Q: What does HSE06 + one-dimensional multiphonon theory give for a P–vacancy defect pair (P_Si–V_Si) in 4H-SiC (P6_3mc, #186) (on the hexagonal site of Si and the quasi-cubic site of Si, net spin 3 μB at charge 0 and 2 μB at charge -1, in a metastable form at charge 0) (remark: from an extrapolated curve; other routes probably dominate; such values missed their lab check badly, and real capture can be far faster)?
A: The direct multiphonon capture cross-section at 300 K (electron capture at charge 0) is 1.3e-21 cm², the direct multiphonon capture cross-section at 150 K (electron capture at charge 0) is 1.1e-21 cm², the direct multiphonon capture cross-section at 450 K (electron capture at charge 0) is 2.5e-21 cm², the direct multiphonon capture coefficient at 300 K (electron capture at charge 0) is 2.6e-14 cm³/s and the activation energy of the capture cross-section near 300 K (electron capture at charge 0) is 0.03 eV.

Task: estimate the DD-r²SCAN + one-dimensional multiphonon theory with HSE06 coupling result for N on O's site in HfO2 (Pca21) (on the O site with 3 Hf neighbours at a mean 2.10 Å, net spin 1 μB at charge +2 and 0 μB at charge +1, in a metastable form at charge +1) (remark: such values missed their lab check badly, and real capture can be far faster).
Answer: direct multiphonon capture cross-section at 300 K (hole capture at charge +1) 1e-20 cm²

Q: What does DD-r²SCAN + one-dimensional multiphonon theory with HSE06 coupling give for Ru in an interstitial position (Ru_i) in zinc-blende GaAs (F-43m, #216) (net spin 0 μB at charge +2 and 1 μB at charge +1) (remark: the carrier changes its orbital on the way; other routes probably dominate; such values missed their lab check badly, and real capture can be far faster)?
A: The direct multiphonon capture cross-section at 300 K (hole capture at charge +1) is 7.7e-19 cm².

Task: estimate the HSE06 + one-dimensional multiphonon theory result for a substitutional Pd impurity at the Ti site (Pd_Ti) in rutile TiO2 (P4_2/mnm, #136) (net spin 2 μB at charge +2 and 1 μB at charge +1) (remark: the same atoms are lower as another defect; depends on the cell's size; the host also self-traps holes; from an extrapolated curve; such values missed their lab check badly, and real capture can be far faster).
Answer: direct multiphonon capture cross-section at 300 K (hole capture at charge +1) 3.8e-16 cm², direct multiphonon capture cross-section at 150 K (hole capture at charge +1) 6.9e-17 cm², direct multiphonon capture cross-section at 450 K (hole capture at charge +1) 7.9e-16 cm², direct multiphonon capture coefficient at 300 K (hole capture at charge +1) 2.8e-09 cm³/s and activation energy of the capture cross-section near 300 K (hole capture at charge +1) 0.05 eV

Q: What does DD-r²SCAN + one-dimensional multiphonon theory with HSE06 coupling give for a C–H defect pair (C_Si–H_i) in α-quartz SiO2 (P3_221, #154) (net spin 1 μB at charge 0 and 0 μB at charge -1, in a metastable form at charge 0) (remark: one charge is never the lowest (negative U); such values missed their lab check badly, and real capture can be far faster)?
A: The direct multiphonon capture cross-section at 300 K (electron capture at charge 0) is 7.6e-16 cm².

Task: estimate the HSE06 + one-dimensional multiphonon theory result for a substitutional N impurity at the O site (N_O) in α-Al2O3 (R-3c, #167) (net spin 1 μB at charge 0 and 0 μB at charge -1) (remark: from an extrapolated curve; other routes probably dominate; such values missed their lab check badly, and real capture can be far faster).
Answer: direct multiphonon capture cross-section at 300 K (hole capture at charge -1) 4.1e-18 cm², direct multiphonon capture cross-section at 150 K (hole capture at charge -1) 5.5e-18 cm², direct multiphonon capture cross-section at 450 K (hole capture at charge -1) 5.6e-18 cm², direct multiphonon capture coefficient at 300 K (hole capture at charge -1) 3.3e-11 cm³/s and activation energy of the capture cross-section near 300 K (hole capture at charge -1) 0.01 eV

Q: What does HSE06 + one-dimensional multiphonon theory give for a Ca–vacancy defect pair (Ca_Al–V_N) in wurtzite AlN (P6_3mc, #186) (net spin 0 μB at charge +2 and 1 μB at charge +1) (remark: such values missed their lab check badly, and real capture can be far faster)?
A: The direct multiphonon capture cross-section at 300 K (hole capture at charge +1) is 2.4e-19 cm², the direct multiphonon capture cross-section at 150 K (hole capture at charge +1) is 2.6e-20 cm², the direct multiphonon capture cross-section at 450 K (hole capture at charge +1) is 7e-19 cm², the direct multiphonon capture coefficient at 300 K (hole capture at charge +1) is 2.2e-12 cm³/s and the activation energy of the capture cross-section near 300 K (hole capture at charge +1) is 0.07 eV.

Q: What does r²SCAN + one-dimensional multiphonon theory with HSE06 coupling give for a substitutional Ag impurity at the Ti site (Ag_Ti) in tetragonal SrTiO3 (net spin 2 μB at charge -1 and 1 μB at charge -2) (remark: the carrier changes its orbital on the way; depends on the cell's size; may include a distortion of the host itself; from an extrapolated curve; depends on where the coupling is taken; such values missed their lab check badly, and real capture can be far faster)?
A: The direct multiphonon capture cross-section at 300 K (electron capture at charge -1) is 3.2e-15 cm².

Q: What does DD-r²SCAN + one-dimensional multiphonon theory with HSE06 coupling give for a substitutional Ag impurity at the In site (Ag_In) in c-In2O3 (on the In site with 6 O neighbours at a mean 2.19 Å, net spin 0 μB at charge 0 and 1 μB at charge -1) (remark: the host also self-traps holes; other routes probably dominate; such values missed their lab check badly, and real capture can be far faster)?
A: The direct multiphonon capture cross-section at 300 K (hole capture at charge -1) is 9.6e-19 cm².

Task: estimate the HSE06 + one-dimensional multiphonon theory result for a W–H defect pair (W_Hf–H_i) in ordered Hf0.5Zr0.5O2 (Pc, #7) (net spin 2 μB at charge +1 and 1 μB at charge 0, in a metastable form at charge +1) (remark: a lower electronic state was found; one vibration describes it poorly; the host also self-traps holes; such values missed their lab check badly, and real capture can be far faster).
Answer: direct multiphonon capture cross-section at 300 K (hole capture at charge 0) 4.2e-17 cm², direct multiphonon capture cross-section at 150 K (hole capture at charge 0) 5.4e-17 cm², direct multiphonon capture cross-section at 450 K (hole capture at charge 0) 4.1e-17 cm², direct multiphonon capture coefficient at 300 K (hole capture at charge 0) 3.1e-10 cm³/s and activation energy of the capture cross-section near 300 K (hole capture at charge 0) 0.00 eV

Q: What does HISS + one-dimensional multiphonon theory with HSE06 coupling give for Mg on Si's site next to Si on N's site in β-Si3N4 (P63/m) (on the N site with 3 Si neighbours at a mean 1.73 Å, net spin 1 μB at charge 0 and 0 μB at charge -1, in a metastable form at charge -1) (remark: such values missed their lab check badly, and real capture can be far faster)?
A: The direct multiphonon capture cross-section at 300 K (electron capture at charge 0) is 1.8e-19 cm².

Task: estimate the HSE06 + one-dimensional multiphonon theory result for Sb on Zn's site in wurtzite ZnO (P63mc) (net spin 0 μB at charge +3 and 1 μB at charge +2, in a metastable form at charge +2) (remark: one charge is never the lowest (negative U); other routes probably dominate; the repulsion is overstated; such values missed their lab check badly, and real capture can be far faster).
Answer: direct multiphonon capture cross-section at 300 K (hole capture at charge +2) 1.1e-24 cm², direct multiphonon capture cross-section at 450 K (hole capture at charge +2) 1.3e-23 cm² and direct multiphonon capture coefficient at 300 K (hole capture at charge +2) 9.7e-18 cm³/s

Q: What does DD-r²SCAN + one-dimensional multiphonon theory with HSE06 coupling give for a Mg–F defect pair (Mg_Zn–F_i) in InGaZnO4 (P2/m, #10) (with its cations ordered, net spin 1 μB at charge 0 and 0 μB at charge -1) (remark: the same atoms are lower as another defect; the carrier changes its orbital on the way; from an extrapolated curve; near or past the s-wave limit, so it only shows fast capture; such values missed their lab check badly, and real capture can be far faster)?
A: The direct multiphonon capture cross-section at 300 K (hole capture at charge -1) is 5.5e-13 cm².

Task: estimate the HISS + one-dimensional multiphonon theory with HSE06 coupling result for a N–Ni defect pair (N_Si–Ni_i) in diamond cubic Si (net spin 1 μB at charge 0 and 0 μB at charge -1) (remark: other routes probably dominate; such values missed their lab check badly, and real capture can be far faster).
Answer: direct multiphonon capture cross-section at 300 K (electron capture at charge 0) 2.9e-23 cm²

Q: What does HSE06 + one-dimensional multiphonon theory give for an In–Zn defect pair (In_Ga–Zn_Ga) in alpha-GaN (net spin 1 μB at charge 0 and 0 μB at charge -1) (remark: from an extrapolated curve; near or past the s-wave limit, so it only shows fast capture; such values missed their lab check badly, and real capture can be far faster)?
A: The direct multiphonon capture cross-section at 300 K (hole capture at charge -1) is 3.6e-14 cm², the direct multiphonon capture cross-section at 150 K (hole capture at charge -1) is 6.9e-14 cm², the direct multiphonon capture cross-section at 450 K (hole capture at charge -1) is 2.4e-14 cm², the direct multiphonon capture coefficient at 300 K (hole capture at charge -1) is 3.6e-07 cm³/s and the activation energy of the capture cross-section near 300 K (hole capture at charge -1) is -0.02 eV.

Q: What does HISS + one-dimensional multiphonon theory with HSE06 coupling give for a Be–vacancy defect pair (Be_Ga–V_O) in β-Ga2O3 (on the Ga site with 4 O neighbours at a mean 1.84 Å and the O site with 3 Ga neighbours at a mean 1.91 Å, net spin 1 μB at charge 0 and 0 μB at charge -1, in a metastable form at charge -1) (remark: one charge is never the lowest (negative U); the host also self-traps holes; other routes probably dominate; such values missed their lab check badly, and real capture can be far faster)?
A: The direct multiphonon capture cross-section at 300 K (hole capture at charge -1) is 5.8e-24 cm².

Q: What does HSE06 + one-dimensional multiphonon theory give for a substitutional Mn impurity at the Zr site (Mn_Zr) in monoclinic ZrO2 (P2_1/c, #14) (net spin 4 μB at charge +1 and 3 μB at charge 0) (remark: the spin is unsure; the host also self-traps holes; from an extrapolated curve; near or past the s-wave limit, so it only shows fast capture; such values missed their lab check badly, and real capture can be far faster)?
A: The direct multiphonon capture cross-section at 300 K (hole capture at charge 0) is 1.3e-14 cm², the direct multiphonon capture cross-section at 150 K (hole capture at charge 0) is 1.5e-14 cm², the direct multiphonon capture cross-section at 450 K (hole capture at charge 0) is 1.1e-14 cm², the direct multiphonon capture coefficient at 300 K (hole capture at charge 0) is 8.1e-08 cm³/s and the activation energy of the capture cross-section near 300 K (hole capture at charge 0) is -0.01 eV.

Q: What does HSE06 + one-dimensional multiphonon theory give for a substitutional Mn impurity at the Hf site (Mn_Hf) in hafnon (HfSiO4) (net spin 4 μB at charge +1 and 3 μB at charge 0) (remark: the spin is unsure; other routes probably dominate; such values missed their lab check badly, and real capture can be far faster)?
A: The direct multiphonon capture cross-section at 300 K (hole capture at charge 0) is 3.1e-17 cm², the direct multiphonon capture cross-section at 150 K (hole capture at charge 0) is 4.6e-17 cm², the direct multiphonon capture cross-section at 450 K (hole capture at charge 0) is 2.4e-17 cm², the direct multiphonon capture coefficient at 300 K (hole capture at charge 0) is 1.9e-10 cm³/s and the activation energy of the capture cross-section near 300 K (hole capture at charge 0) is -0.02 eV.

Task: estimate the HSE06 + one-dimensional multiphonon theory result for an Al–S defect pair (Al_Ge–S_Ge) in diamond-cubic Ge (Fd-3m, #227) (net spin 0 μB at charge +1 and 1 μB at charge 0) (remark: depends on the cell's size; from an extrapolated curve; other routes probably dominate; such values missed their lab check badly, and real capture can be far faster).
Answer: direct multiphonon capture cross-section at 300 K (electron capture at charge +1) 1.7e-17 cm², direct multiphonon capture cross-section at 150 K (electron capture at charge +1) 4e-19 cm², direct multiphonon capture cross-section at 450 K (electron capture at charge +1) 1.4e-16 cm², direct multiphonon capture coefficient at 300 K (electron capture at charge +1) 4.3e-10 cm³/s and activation energy of the capture cross-section near 300 K (electron capture at charge +1) 0.14 eV

Q: What does HISS + one-dimensional multiphonon theory with HSE06 coupling give for Zn on Sn's site in rutile SnO2 (P42/mnm) (net spin 3 μB at charge +1 and 2 μB at charge 0) (remark: the same atoms are lower as another defect; from an extrapolated curve; other routes probably dominate; such values missed their lab check badly, and real capture can be far faster)?
A: The direct multiphonon capture cross-section at 300 K (electron capture at charge +1) is 8.5e-21 cm².